* monoclinic Ru3LuO9 (P2_1/m): r²SCAN occupation n_2p per O atom 4.8, occupied O 2p band center relative to the valence band maximum -3.92 eV
* tetragonal Sn4Au3PdBa2 (P-4m2): r²SCAN occupation n_5s per Sn atom 1.6, centroid of the occupied Sn 5s PDOS (EF = 0) -7.30 eV, occupation n_5p per Sn atom 3.1, centroid of the occupied Sn 5p PDOS (EF = 0) -2.80 eV
* tetragonal CdSrPF (P4/nmm): r²SCAN occupation n_4d per Cd atom 10, occupied Cd 4d band center relative to the valence band maximum -8.83 eV, occupation n_3p per P atom 4.7, occupied P 3p band center relative to the valence band maximum -2.04 eV, occupation n_2p per F atom 5.8, occupied F 2p band center relative to the valence band maximum -5.84 eV
* cubic IrFr3H6 (Fm-3m): r²SCAN occupation n_5d per Ir atom 8.1, occupied Ir 5d band center relative to the valence band maximum -0.99 eV, occupation n_1s per H atom 1.4, occupied H 1s band center relative to the valence band maximum -2.34 eV
* rhombohedral Tl2LiCsBr8 (R32): r2SCAN+rVV10 occupation n_5p per Cs atom 6.0, occupied Cs 5p band center relative to the valence band maximum -6.67 eV, occupation n_6s per Tl atom 1.1, occupied Tl 6s band center relative to the valence band maximum -5.92 eV, occupation n_6p per Tl atom 1.4, occupation n_4p per Br atom 5.4
* cubic IrRhZrHf (F-43m): r²SCAN occupation n_5d per Hf atom 2.9, centroid of the occupied Hf 5d PDOS (EF = 0) -3.46 eV, occupation n_4d per Zr atom 2.9, centroid of the occupied Zr 4d PDOS (EF = 0) -3.40 eV, occupation n_4d per Rh atom 8.4, centroid of the occupied Rh 4d PDOS (EF = 0) -3.20 eV
* rhombohedral Co15Ti2Y2 (R-3m): r²SCAN occupation n_4d per Y atom 2.4, centroid of the occupied Y 4d PDOS (EF = 0) -2.66 eV, occupation n_3d per Ti atom 3.0, centroid of the occupied Ti 3d PDOS (EF = 0) -2.43 eV, occupation n_3d per Co atom 7.8, centroid of the occupied Co 3d PDOS (EF = 0) -2.72 eV
* tetragonal SnTl2MnPo4 (I-42m): r2SCAN+rVV10 occupation n_3d per Mn atom 5.3, occupied Mn 3d band center relative to the valence band maximum -3.34 eV, occupation n_6s per Tl atom 1.9, occupied Tl 6s band center relative to the valence band maximum -5.17 eV, occupation n_6p per Tl atom 1.2, occupied Tl 6p band center relative to the valence band maximum -3.84 eV
* tetragonal TaTi2O6 (P4_2nm): r2SCAN+U occupation n_3d per Ti atom 1.9, occupied Ti 3d band center relative to the valence band maximum -4.65 eV, occupation n_5d per Ta atom 2.3, occupied Ta 5d band center relative to the valence band maximum -6.33 eV, occupation n_2p per O atom 4.9, occupied O 2p band center relative to the valence band maximum -4.94 eV
* rhombohedral Pa2CeO7 (R-3m): r²SCAN occupation n_5f per Pa atom 1.4, occupied Pa 5f band center relative to the valence band maximum -1.65 eV, occupation n_2p per O atom 4.6, occupied O 2p band center relative to the valence band maximum -2.07 eV
* monoclinic CuTeSeCl (P2_1/c): r2SCAN+rVV10 occupation n_3d per Cu atom 9.8, occupied Cu 3d band center relative to the valence band maximum -1.46 eV, occupation n_5s per Te atom 1.9, occupied Te 5s band center relative to the valence band maximum -11.35 eV, occupation n_5p per Te atom 3.8, occupied Te 5p band center relative to the valence band maximum -3.39 eV
* orthorhombic InRh4Ti3 (Pmma): r²SCAN occupation n_3d per Ti atom 2.7, centroid of the occupied Ti 3d PDOS (EF = 0) -2.77 eV, occupation n_4d per Rh atom 8.3, centroid of the occupied Rh 4d PDOS (EF = 0) -3.29 eV, occupation n_5s per In atom 1.1, centroid of the occupied In 5s PDOS (EF = 0) -7.06 eV
* cubic GaMgSr2 (Fm-3m): r²SCAN occupation n_4s per Ga atom 1.7, centroid of the occupied Ga 4s PDOS (EF = 0) -5.54 eV, occupation n_4p per Ga atom 3.4, centroid of the occupied Ga 4p PDOS (EF = 0) -0.94 eV
* tetragonal YLa2Si2 (P4/mbm): r²SCAN occupation n_3p per Si atom 3.0, centroid of the occupied Si 3p PDOS (EF = 0) -2.12 eV
* RbLaS2 (R-3m): r2SCAN+rVV10 occupation n_4p per Rb atom 6.0, occupied Rb 4p band center relative to the valence band maximum -9.72 eV, occupation n_5d per La atom 1.7, occupation n_4f per La atom 0.2, occupied La 4f band center relative to the valence band maximum -0.50 eV, occupation n_3p per S atom 4.9
* tetragonal Ga2Rh5Ti (I4/mmm): r²SCAN occupation n_3d per Ti atom 2.7, centroid of the occupied Ti 3d PDOS (EF = 0) -2.44 eV, occupation n_4d per Rh atom 8.3, centroid of the occupied Rh 4d PDOS (EF = 0) -2.89 eV, occupation n_4s per Ga atom 1.0, centroid of the occupied Ga 4s PDOS (EF = 0) -7.80 eV
* tetragonal Ni4Mg5Sc9 (P4/mmm): r²SCAN occupation n_3d per Sc atom 2.0, centroid of the occupied Sc 3d PDOS (EF = 0) -1.49 eV, occupation n_3d per Ni atom 8.9, centroid of the occupied Ni 3d PDOS (EF = 0) -2.17 eV
* monoclinic YLa2Rb3O6 (C2/m): r²SCAN occupation n_4p per Rb atom 5.9, occupied Rb 4p band center relative to the valence band maximum -10.09 eV, occupation n_5d per La atom 1.2, occupied La 5d band center relative to the valence band maximum -1.50 eV, occupation n_4f per La atom 0.2, occupied La 4f band center relative to the valence band maximum -0.61 eV
* monoclinic InSO5H (C2/c): r²SCAN occupation n_3p per S atom 1.2, occupied S 3p band center relative to the valence band maximum -6.14 eV, occupation n_2p per O atom 4.9, occupied O 2p band center relative to the valence band maximum -2.72 eV
* monoclinic Sn3ZnLa3 (C2/m): r²SCAN occupation n_5d per La atom 2.2, centroid of the occupied La 5d PDOS (EF = 0) -1.76 eV, occupation n_4f per La atom 0.1, centroid of the occupied La 4f PDOS (EF = 0) -1.42 eV, occupation n_3d per Zn atom 9.9, centroid of the occupied Zn 3d PDOS (EF = 0) -7.57 eV
* orthorhombic RhYbO3 (Cmcm): r²SCAN occupation n_2p per O atom 4.9, centroid of the occupied O 2p PDOS (EF = 0) -4.14 eV
* hexagonal Ga3Pt3Ni2 (P6_3/mcm): r²SCAN occupation n_3d per Ni atom 8.9, centroid of the occupied Ni 3d PDOS (EF = 0) -1.73 eV, occupation n_5d per Pt atom 9.0, centroid of the occupied Pt 5d PDOS (EF = 0) -3.43 eV, occupation n_4s per Ga atom 1.1, centroid of the occupied Ga 4s PDOS (EF = 0) -7.76 eV
* monoclinic ZrY2Te4 (C2/m): r2SCAN+rVV10 occupation n_4d per Y atom 2.0, occupation n_4d per Zr atom 3.0, centroid of the occupied Zr 4d PDOS (EF = 0) -2.77 eV, occupation n_5s per Te atom 1.7, centroid of the occupied Te 5s PDOS (EF = 0) -11.89 eV, occupation n_5p per Te atom 4.5
* cubic TaP2O7 (Pa-3): r²SCAN occupation n_5d per Ta atom 2.4, occupied Ta 5d band center relative to the valence band maximum -5.87 eV, occupation n_3p per P atom 0.9, occupied P 3p band center relative to the valence band maximum -9.33 eV, occupation n_2p per O atom 4.7, occupied O 2p band center relative to the valence band maximum -7.15 eV